When one He atom in borosilicate glass with a 4:15 molar ratio of boron to silicon (model composition Si₃₀B₈O₇₂) (at one cell's bottleneck, in a ring of 8 Si and 8 O atoms, centred 2.14 Å from the nearest atom of the undisturbed glass, closest contact He to O 2.36 Å) is calculated with rev-vdW-DF2 on r²SCAN+rVV10 geometries (remark: not checked against measurements; the glass is a bond-switching model), the barrier to permeation (highest point of the easiest path through the glass, relative to the free gas) is 0.27 eV and the barrier to diffusion (highest point of the easiest path through the glass, relative to the lowest site) is 0.30 eV.
We ran rev-vdW-DF2 on r²SCAN+rVV10 geometries on one N2 molecule in glassy LaAlO₃ (at one cell's bottleneck, centred 1.44 Å from the nearest atom of the undisturbed glass, closest contact N to O 2.56 Å) (remark: not checked against measurements; a learned potential made the glass; bonds of the glass change; what the saddle joins is unconfirmed; the barrier is only a lower bound for its path; a lower path may be missing; the top is approximate, as no saddle converged) and found that its barrier to permeation (highest point of the easiest path through the glass, relative to the free gas) is 2.67 eV.
We ran rev-vdW-DF2 on r²SCAN+rVV10 geometries on one CO2 molecule in glassy GeSe₂ (at one cell's bottleneck, centred 1.75 Å from the nearest atom of the undisturbed glass, closest contact C to Se 2.99 Å) (remark: not checked against measurements; a learned potential made the glass; counted from a lower form of the glass) and found that its barrier to permeation (highest point of the easiest path through the glass, relative to the free gas) is 0.90 eV and its barrier to diffusion (highest point of the easiest path through the glass, relative to the lowest site) is 1.28 eV.
When one Ne atom in glassy SnO₂ (at one cell's bottleneck, in a ring of 5 Sn and 5 O atoms, centred 1.67 Å from the nearest atom of the undisturbed glass, closest contact Ne to O 2.22 Å) is calculated with r²SCAN on r²SCAN+rVV10 geometries (remark: not checked against measurements; a learned potential made the glass), the barrier to permeation (highest point of the easiest path through the glass, relative to the free gas) is 1.93 eV and the barrier to diffusion (highest point of the easiest path through the glass, relative to the lowest site) is 1.62 eV.
When one triplet O2 molecule in amorphous SiOₓ with x = 1.75 (modelled as Si40O70) (at one cell's bottleneck, in a ring of 8 Si and 8 O atoms, centred 2.3 Å from the nearest atom of the undisturbed glass, closest contact O to O 2.65 Å) is calculated with rev-vdW-DF2 on r²SCAN+rVV10 geometries (remark: not checked against measurements; the glass is a bond-switching model; the search can miss sites where the gas takes an electron or reacts), the barrier to permeation (highest point of the easiest path through the glass, relative to the free gas) is 0.23 eV and the barrier to diffusion (highest point of the easiest path through the glass, relative to the lowest site) is 0.50 eV.
When one Ar atom in phosphosilicate glass with one P to eight Si (modelled as Si32P4O74) (at one cell's bottleneck, in a ring of 9 Si, 1 P and 10 O atoms, centred 1.56 Å from the nearest atom of the undisturbed glass, closest contact Ar to O 2.63 Å) is calculated with rev-vdW-DF2 on r²SCAN+rVV10 geometries (remark: not checked against measurements; the glass is a bond-switching model), the barrier to permeation (highest point of the easiest path through the glass, relative to the free gas) is 1.62 eV and the barrier to diffusion (highest point of the easiest path through the glass, relative to the lowest site) is 1.89 eV.
We ran rev-vdW-DF2 on r²SCAN+rVV10 geometries on one triplet O2 molecule in glassy Y₂Si₂O₇ (at one cell's bottleneck, in a ring of 2 Y, 3 Si and 5 O atoms, centred 1.28 Å from the nearest atom of the undisturbed glass, closest contact O to O 2.30 Å) (remark: not checked against measurements; a learned potential made the glass; bonds of the glass change; the search can miss sites where the gas takes an electron or reacts; the gas is partly an ion, which semilocal DFT favours; a lower path may be missing) and found that its barrier to permeation (highest point of the easiest path through the glass, relative to the free gas) is 2.84 eV and its barrier to diffusion (highest point of the easiest path through the glass, relative to the lowest site) is 2.50 eV.
We ran r²SCAN+rVV10 on one N2 molecule in glassy GeS₂ (at one cell's bottleneck, centred 2.5 Å from the nearest atom of the undisturbed glass, closest contact N to S 2.93 Å) (remark: not checked against measurements; a learned potential made the glass) and found that its barrier to permeation (highest point of the easiest path through the glass, relative to the free gas) is 0.47 eV, its barrier to diffusion (highest point of the easiest path through the glass, relative to the lowest site) is 0.75 eV and its zero-point correction to the barrier to permeation is 0.03 eV.
We ran r²SCAN+rVV10 on one CH4 molecule in glassy TiSi₂O₆ (at one cell's bottleneck, in a ring of 4 Ti, 4 Si and 8 O atoms, centred 1.79 Å from the nearest atom of the undisturbed glass, closest contact H to O 2.20 Å) (remark: not checked against measurements; a learned potential made the glass; bonds of the glass change) and found that its barrier to permeation (highest point of the easiest path through the glass, relative to the free gas) is 1.80 eV, its barrier to diffusion (highest point of the easiest path through the glass, relative to the lowest site) is 2.15 eV and its zero-point correction to the barrier to permeation is 0.14 eV.
When one N2 molecule in amorphous Hf2Si2O5N2 (at one cell's bottleneck, in a ring of 1 Hf, 5 Si, 4 N and 2 O atoms, centred 2.15 Å from the nearest atom of the undisturbed glass, closest contact N to O 2.32 Å) is calculated with r²SCAN+rVV10 (remark: not checked against measurements; a learned potential made the glass; for the intact gas, which may also react with the glass), the barrier to permeation (highest point of the easiest path through the glass, relative to the free gas) is 2.50 eV, the barrier to diffusion (highest point of the easiest path through the glass, relative to the lowest site) is 2.24 eV and the zero-point correction to the barrier to permeation is 0.07 eV.
When one triplet O2 molecule in amorphous CaMgSi2O6 (at one cell's bottleneck, in a ring of 1 Ca, 5 Si and 6 O atoms, centred 1.24 Å from the nearest atom of the undisturbed glass, closest contact O to Ca 2.34 Å) is calculated with r²SCAN+rVV10 (remark: not checked against measurements; a learned potential made the glass; bonds of the glass change; the search can miss sites where the gas takes an electron or reacts; a lower path may be missing), the barrier to permeation (highest point of the easiest path through the glass, relative to the free gas) is 2.30 eV, the barrier to diffusion (highest point of the easiest path through the glass, relative to the lowest site) is 2.01 eV and the zero-point correction to the barrier to permeation is 0.07 eV.
We ran PBE0-D3(BJ) on r²SCAN+rVV10 geometries on one triplet O2 molecule in glassy Ga₂O₃ (at one cell's bottleneck, centred 1.44 Å from the nearest atom of the undisturbed glass, closest contact O to Ga 2.16 Å) (remark: not checked against measurements; a learned potential made the glass; bonds of the glass change; the search can miss sites where the gas takes an electron or reacts; the gas only turns or shifts at the saddle; the gas is partly an ion, which semilocal DFT favours; some of the gas's spin passes to the glass; the barrier is only a lower bound for its path; a lower path may be missing) and found that its barrier to permeation (highest point of the easiest path through the glass, relative to the free gas) is 3.98 eV and its barrier to diffusion (highest point of the easiest path through the glass, relative to the lowest site) is 3.80 eV.
When one Ne atom in amorphous InGaZnO4 (at one cell's bottleneck, in a ring of 2 Ga, 1 In, 2 Zn and 5 O atoms, centred 0.91 Å from the nearest atom of the undisturbed glass, closest contact Ne to Zn 2.15 Å) is calculated with rev-vdW-DF2 on r²SCAN+rVV10 geometries (remark: not checked against measurements; a learned potential made the glass; bonds of the glass change; the top is approximate, as no saddle converged), the barrier to permeation (highest point of the easiest path through the glass, relative to the free gas) is 2.56 eV and the barrier to diffusion (highest point of the easiest path through the glass, relative to the lowest site) is 1.86 eV.
We ran r²SCAN on r²SCAN+rVV10 geometries on one Ne atom in amorphous Al3O3N (at one cell's bottleneck, in a ring of 5 Al, 1 N and 4 O atoms, centred 1.61 Å from the nearest atom of the undisturbed glass, closest contact Ne to O 2.12 Å) (remark: not checked against measurements; a learned potential made the glass) and found that its barrier to permeation (highest point of the easiest path through the glass, relative to the free gas) is 3.10 eV and its barrier to diffusion (highest point of the easiest path through the glass, relative to the lowest site) is 2.87 eV.
We ran r²SCAN+rVV10 on one HF molecule in glassy As₂Se₃ (remark: not checked against measurements; a learned potential made the glass; in some cells a lower path may be missing, or the gas only turns or shifts at the saddle) and found that its barrier to permeation (highest point of the easiest path through the glass, relative to the free gas, median over 5 cells) is 0.25 eV, its barrier to permeation with zero-point energy (highest point of the easiest path through the glass, relative to the free gas, median over 5 cells) is 0.30 eV, its barrier to diffusion (highest point of the easiest path through the glass, relative to the lowest site, median over 5 cells) is 0.76 eV and its barrier to diffusion with zero-point energy (highest point of the easiest path through the glass, relative to the lowest site, median over 5 cells) is 0.75 eV.
When one Ar atom in amorphous Y2O3 (at one cell's bottleneck, in a ring of 5 Y and 5 O atoms, centred 1.91 Å from the nearest atom of the undisturbed glass, closest contact Ar to O 2.38 Å) is calculated with r²SCAN on r²SCAN+rVV10 geometries (remark: not checked against measurements; a learned potential made the glass; bonds of the glass change), the barrier to permeation (highest point of the easiest path through the glass, relative to the free gas) is 3.29 eV and the barrier to diffusion (highest point of the easiest path through the glass, relative to the lowest site) is 2.62 eV.
When one H2 molecule in glassy Sc₂O₃ is calculated with r²SCAN on r²SCAN+rVV10 geometries (remark: not checked against measurements; a learned potential made the glass; for the intact gas, which may also react with the glass; in some cells the top is approximate, as no saddle converged, or a lower path may be missing), the barrier to permeation (highest point of the easiest path through the glass, relative to the free gas, median over 5 cells) is 2.03 eV and the barrier to diffusion (highest point of the easiest path through the glass, relative to the lowest site, median over 5 cells) is 1.35 eV.
When one triplet O2 molecule in BPSG dielectric containing three boron and two phosphorus atoms per 14 silicon atoms (represented by Si₂₈B₆P₄O₇₅) (at one cell's bottleneck, in a ring of 5 Si, 3 B, 2 P and 10 O atoms, centred 2.05 Å from the nearest atom of the undisturbed glass, closest contact O to B 2.48 Å) is calculated with r²SCAN+rVV10 (remark: not checked against measurements; the glass is a bond-switching model; the search can miss sites where the gas takes an electron or reacts), the barrier to permeation (highest point of the easiest path through the glass, relative to the free gas) is 0.69 eV, the barrier to diffusion (highest point of the easiest path through the glass, relative to the lowest site) is 1.02 eV and the zero-point correction to the barrier to permeation is 0.05 eV.
When one N2 molecule in amorphous silicon nitride with excess silicon and 13 at.% incorporated H (SiN:H, simulated as Si₅₂N₅₆H₁₆) (at one cell's bottleneck, centred 1.81 Å from the nearest atom of the undisturbed glass, closest contact N to N 2.21 Å) is calculated with r²SCAN+rVV10 (remark: not checked against measurements; the glass is a bond-switching model; for the intact gas, which may also react with the glass; the gas reacts beyond the saddle; the gas is partly an ion, which semilocal DFT favours), the barrier to permeation (highest point of the easiest path through the glass, relative to the free gas) is 4.28 eV, the barrier to diffusion (highest point of the easiest path through the glass, relative to the lowest site) is 4.44 eV and the zero-point correction to the barrier to permeation is 0.07 eV.
When one Xe atom in amorphous SiO2 of ordinary density, built by bond switching (at one cell's bottleneck, in a ring of 7 Si and 7 O atoms, centred 2.21 Å from the nearest atom of the undisturbed glass, closest contact Xe to O 2.74 Å) is calculated with PBE0-D3(BJ) on r²SCAN+rVV10 geometries (remark: not checked against measurements; the glass is a bond-switching model), the barrier to permeation (highest point of the easiest path through the glass, relative to the free gas) is 2.21 eV and the barrier to diffusion (highest point of the easiest path through the glass, relative to the lowest site) is 2.66 eV.
We ran rev-vdW-DF2 on r²SCAN+rVV10 geometries on one triplet O2 molecule in glassy Na₂Si₂O₅ (at one cell's bottleneck, in a ring of 1 Na, 5 Si and 6 O atoms, centred 1.99 Å from the nearest atom of the undisturbed glass, closest contact O to Na 2.40 Å) (remark: not checked against measurements; a learned potential made the glass; bonds of the glass change; the search can miss sites where the gas takes an electron or reacts) and found that its barrier to permeation (highest point of the easiest path through the glass, relative to the free gas) is 1.34 eV and its barrier to diffusion (highest point of the easiest path through the glass, relative to the lowest site) is 1.30 eV.
We ran PBE0-D3(BJ) on r²SCAN+rVV10 geometries on one Cl2 molecule in carbon-doped oxide (SiCOH) with one CH3 per Si (amorphous Si₂₂C₂₂O₃₃H₆₆ model) (at one cell's bottleneck, centred 1.19 Å from the nearest atom of the undisturbed glass, closest contact Cl to H 2.64 Å) (remark: not checked against measurements; the glass is a bond-switching model; for the intact gas, which may also react with the glass; what the saddle joins is unconfirmed; the barrier is only a lower bound for its path; one of the path's saddles is unconfirmed, so the barrier may be too low; a lower path may be missing) and found that its barrier to permeation (highest point of the easiest path through the glass, relative to the free gas) is 0.40 eV and its barrier to diffusion (highest point of the easiest path through the glass, relative to the lowest site) is 0.80 eV.
We ran r²SCAN on r²SCAN+rVV10 geometries on one N2 molecule in glassy MgSiO₃ (at one cell's bottleneck, in a ring of 2 Mg, 4 Si and 6 O atoms, centred 1.88 Å from the nearest atom of the undisturbed glass, closest contact N to O 2.25 Å) (remark: not checked against measurements; a learned potential made the glass; a lower path may be missing) and found that its barrier to permeation (highest point of the easiest path through the glass, relative to the free gas) is 3.30 eV and its barrier to diffusion (highest point of the easiest path through the glass, relative to the lowest site) is 2.60 eV.
We ran r²SCAN+rVV10 on one Kr atom in hydrogenated amorphous silicon, with 10% H (modelled as H12Si108) (at one cell's bottleneck, in a ring of 11 Si atoms, centred 1.74 Å from the nearest atom of the undisturbed glass, closest contact Kr to H 2.46 Å) (remark: not checked against measurements; a learned potential made the glass; bonds of the glass change) and found that its barrier to permeation (highest point of the easiest path through the glass, relative to the free gas) is 4.90 eV, its barrier to diffusion (highest point of the easiest path through the glass, relative to the lowest site) is 5.14 eV and its zero-point correction to the barrier to permeation is 0.02 eV.
We ran r²SCAN+rVV10 on one triplet O2 molecule in glassy Al₂O₃ (at one cell's bottleneck, centred 1.2 Å from the nearest atom of the undisturbed glass, closest contact O to Al 2.02 Å) (remark: not checked against measurements; a learned potential made the glass; bonds of the glass change; the search can miss sites where the gas takes an electron or reacts; for the intact gas, which may also react with the glass; what the saddle joins is unconfirmed; the barrier is only a lower bound for its path; the gas is partly an ion, which semilocal DFT favours; some of the gas's spin passes to the glass; a lower path may be missing) and found that its barrier to permeation (highest point of the easiest path through the glass, relative to the free gas) is 4.39 eV, its barrier to diffusion (highest point of the easiest path through the glass, relative to the lowest site) is 3.37 eV and its zero-point correction to the barrier to permeation is 0.05 eV.
When one H2O molecule in glassy ZrSiO₄ (at one cell's bottleneck, in a ring of 4 Zr, 3 Si and 7 O atoms, centred 1.6 Å from the nearest atom of the undisturbed glass, closest contact H to O 1.71 Å) is calculated with r²SCAN+rVV10 (remark: not checked against measurements; a learned potential made the glass; for the intact gas, which may also react with the glass), the barrier to permeation (highest point of the easiest path through the glass, relative to the free gas) is 0.47 eV, the barrier to diffusion (highest point of the easiest path through the glass, relative to the lowest site) is 1.80 eV and the zero-point correction to the barrier to permeation is 0.12 eV.